Formula	Space group	Case	Functional	Remark	Result	experiment
Na2CaCrRe2B6P12	Cm	(001) surface, no spin	DFT-r2SCAN	-	specific surface energy 0.89 J/m²	-
monoclinic AlV$_{7}$O$_{16}$	C2/c	-	r²SCAN+U	the magnetic order is undecided	maximum atomic magnetic moment μ$_{max}$ 0.79 μ_B; magnetisation μ$_{0M}$ 0.00 T; energy gain of the FM state over the most stable alternative spin configuration -1 meV per magnetic atom	-
monoclinic ZrTeSe$_{2}$	P2$_{1}$/c	-	r²SCAN+rVV10	-	calculated band gap 0.70 eV	-
cubic Sc$_{2}$W$_{3}$O$_{12}$	P2$_{1}$3	-	DFT-r2SCAN	-	calculated smallest direct band-gap energy E$_{g}$,dir 4.76 eV	-
Hg2Si3O8	P21/c	-	DFT-r2SCAN	-	D$_{calc}$ 4.47 g/cm³; E$_{compound}$ − E$_{competing}$ phases 59 meV/atom; cohesive energy 5.05 eV atom⁻¹	-
Zn2Ti3O8	P31c	-	r²SCANh	-	calculated smallest direct band-gap energy E$_{g}$,dir 3.81 eV; D$_{calc}$ 4.73 g/cm³; E$_{compound}$ − E$_{competing}$ phases 43 meV/atom	ZnTi1.5O4 (alloy, spinel, Fd-3m): density = 4.52 g/cm³ (X-ray density)
rhombohedral Sn$_{2}$O	R-3m	-	DFT-r2SCAN	-	heat of formation -0.55 eV atom⁻¹	-
Co3AlO6	R3	-	DD-r²SCANH	-	minimum direct energy gap less the fundamental gap with the dielectric-dependent hybrid DD-r²SCANH 0.08 eV	-
trigonal LaAlTeO$_{6}$	P312	-	DFT-r2SCAN	-	average volume per atom 13.0 Å^3/atom	-
orthorhombic SrNiIn$_{4}$	Cmcm	-	r²SCAN, from the Fermi surface	-	⟨ħω_p⟩ 4.90 eV	-
monoclinic Sn$_{4}$WO$_{11}$	P2$_{1}$/c	-	DFT-r2SCAN	-	average volume per atom 12.0 Å^3/atom	-
monoclinic CsAlS$_{2}$	C2/c	(110) slab	DFT-r2SCAN	-	specific surface energy 0.14 J/m²	-
tetragonal Hf$_{5}$Si$_{3}$	I4/mcm	-	DFT-r2SCAN	-	E$_{compound}$ − E$_{competing}$ phases 79 meV/atom	-
GeWO4	P213	-	r²SCANh	-	calculated band gap 4.74 eV	-
FePt2SbO8	Immm	-	r²SCAN+U	-	calculated band gap 0.50 eV	-
ThNb3O6	P6322	-	DFT-r2SCAN	-	net magnetic moment μ 0.00 μ_B/atom	-
orthorhombic KAlSb$_{4}$	Pnma	temperature: 600, bands: hse06, carriers: electrons, doping: 19	strained cells' stresses (r²SCAN+rVV10)	-	longitudinal (P-wave) modulus fed into AMSET 50 GPa	-
BeSiP2	I-42d	carriers: holes, per-atom: 0.1	DFT-r2SCAN	-	SC transition temperature (r2SCAN, hole-doped, 0.1 h⁺/atom) 3.2 K; T$_{c}$ (anisotropic, r2SCAN, 0.1 holes/atom) 3.1 K; electron-phonon coupling strength calculated with r2SCAN at a hole concentration of 0.1 per atom 0.47; logarithmic average frequency of the Eliashberg function α²F(ω) from r2SCAN with 0.1 doped holes per atom 34.2 meV	-
orthorhombic ordered Na$_{1.5}$Li$_{1.5}$As	Cmce	temperature: 300	Boltzmann equation in PET-MAD, on a structure that the potential relaxed and DFT didn't	-	direction-averaged lattice thermal conductivity at room temperature from the phonon BTE with a machine-learning interatomic potential 0.86 W/(m·K); largest eigenvalue of the κ$_{l}$ tensor at room temperature (MLIP + BTE) 0.94 W/(m·K); lowest principal lattice thermal conductivity (LTC) at room temperature from a phonon BTE calculation with a machine learning potential (MLP) 0.77 W/(m·K); max/min LTC anisotropy at room temperature (MLIP-BTE) 1.22; MLIP-BTE average κ$_{lat}$ at room temperature with no isotope scattering 0.87 W/(m·K); average fractional linewidth Γ/ω at room temperature from the phonon BTE with an ML potential 6.50 %	-
tetragonal Sr$_{6}$BiS$_{2}$ClF$_{10}$	I4mm	-	r²SCAN+rVV10	-	average volume per atom 18.3 Å^3/atom	-
hexagonal BaIn$_{2}$P$_{2}$	P6$_{3}$/mmc	-	r²SCAN+rVV10	-	heat of formation -0.76 eV atom⁻¹	-
tetragonal La$_{2}$AsTe	P4/mmm	-	r²SCAN+rVV10	-	net magnetic moment μ 0.00 μ_B/atom	-
monoclinic NaNi$_{2}$O$_{4}$	P2$_{1}$/m	temperature: 300	r²SCAN+U	without scattering by spins	maximum directional κ$_{L}$ at room temperature from the r2SCAN+U phonon Boltzmann transport equation 23.08 W/(m·K); κ$_{l}$,avg (300 K, isotopically pure, BTE, r²SCAN+U) 13.88 W/(m·K); κ$_{ph}$,a (300 K, r2SCAN+U BTE) 14.41 W/(m·K); κ$_{lat}$,b (300 K, BTE, r²SCAN+U) 23.08 W/(m·K); r²SCAN+U Boltzmann transport lattice thermal conductivity κ$_{lat}$ along [001] at room temperature 4.02 W/(m·K)	-
monoclinic ScHfAu$_{4}$	C2/m	-	DFT-PBEsol	-	shear modulus G 66 GPa; Young's modulus 173 GPa	-